Calculated properties

[HISS] tetragonal Cs2KRbSe2 in P-4m2, tetragonal: maximum zone-centre phonon frequency ω_max of the modelled cell = 109.8 cm⁻¹